Calculated properties

At the PBE0 level, Mo3WO12 (Cm) (remark: doubtful: the cell and its end members may not have kept one structure) shows a ΔE_mix vs. P-421m WO3 and P-421m MoO3 of 2.096 meV/atom.
At the LDA level, RuCo2Ni2 (#12) shows a net spin moment of 0.82 Bohr magnetons per atom.
At the r²SCAN level, CsLiPtF6 (#149) (lattice fixed to that of RbLiPtF6) shows a nearest-neighbor distance averaged over all atoms of 2.045 Å and an average distance from the Cs site to its 6 nearest neighbors of 2.804 Å.
At the HSE06+D3 level, Hf2SnS4Se2 (#164) (shear strain of +3.6% between the [0001] and [1-100] directions) shows a nearest-neighbor distance averaged over all atoms of 2.585 Å, a minimum first-shell distance around Hf of 2.546 Å and a longest Hf–X distance (X = first-shell neighbor) of 2.549 Å.